Computed values

[r2SCAN meta-GGA] BaMoRuAs2 [I-4m2]: density of states within about 0.2 eV of the Fermi level = 0.884 states/eV per atom, Drude plasma energy (mean over directions) = 2.789 eV, Drude plasma energy (in the basal plane) = 3.352 eV, Drude plasma energy (along c) = 0.926 eV, resistivity times mean free path, ρλ (mean over directions) = 17.55 10⁻¹⁶ Ω m², resistivity times mean free path, ρλ (in the basal plane) = 12.39 10⁻¹⁶ Ω m²
[LAK] MgY2Au [P4/mmm]: density of states within about 0.2 eV of the Fermi level = 0.684 states/eV per atom, mean Fermi velocity = 4.278 10⁵ m/s
[TPSS] Zr2RuIn [P4/mmm], at a pressure of 16 GPa: density of states within about 0.2 eV of the Fermi level = 0.757 states/eV per atom, mean Fermi velocity = 2.864 10⁵ m/s
[rVV10] PtSe2 [R-3m], at 0.5 GPa: density of states within about 0.2 eV of the Fermi level = 0.096 states/eV per atom